| compound | system | theory | remark | result |
|---|---|---|---|---|
| β-Si3N4(0001) with 6.0 Cl and 6.0 NH per nm² | etch step (*N)2(*NH)SiCl + HF(g) + H2O(g) → (*N)2(*NH)SiF + HCl(g) + H2O(g) (HF replacing Cl, with H2O as the proton's relay), 1.50 nm² cell | HSE06-D3(BJ)//r2SCAN+rVV10 with a ωB97M-V cluster correction | not checked against measurements | total binding energy of the two coadsorbed reactants relative to the free molecules and surface (negative if bound) -0.60 eV; ΣE(isolated products) − ΣE(isolated reactants) -0.53 eV; reaction energy from separated reactants to adsorbed products -1.15 eV; desorption energy E_des of both gas-phase products 0.62 eV |
| α-cristobalite SiO2(101) with a single-silanol density of 4.9 nm⁻² | reaction O-H* + Si(OMe)4 + H2O → O-Si(OMe)3* + MeOH + H2O (first ligand exchange), 1.63 nm² supercell | HSE06-D3(BJ)//r2SCAN+rVV10 | not checked against measurements | coadsorption energy of both molecules in the pre-reaction state, negative when bound -1.89 eV; final-state energy with the by-product desorbed, referenced to the isolated reactants -0.81 eV; ΔE_rxn (separated reactants → separated products, best site found) -0.98 eV; reaction energy from isolated reactants to adsorbed products (before desorption) -1.84 eV; desorption energy of the two gas-phase products 1.03 eV |
| Si0.5Ge0.5(100) with Si–OH and Ge–H on every dimer, alternating between the two sides of the row | etch step (*Ge)2(*GeH)Si(OH) + HF(g) + H2O(g) → (*Ge)(*GeH)SiF(OH) + *GeH + H2O(g) (HF breaking the Si-Ge back bond, with H2O as the proton's relay), cleavage of the 2.39 Å bond of the Si initially coordinated by O at 1.66 Å and Ge at 2.39, 2.39 and 2.46 Å, cell area 1.22 nm² | r2SCAN+rVV10 | not checked against measurements; one random arrangement of the alloy | total binding energy of the two coadsorbed reactants relative to the free molecules and surface (negative if bound) -1.32 eV; ΣE(isolated products) − ΣE(isolated reactants) -0.74 eV; reaction energy ΔE at the most favourable site found (isolated reactants to isolated products) -0.89 eV; reaction energy from separated reactants to adsorbed products -1.34 eV |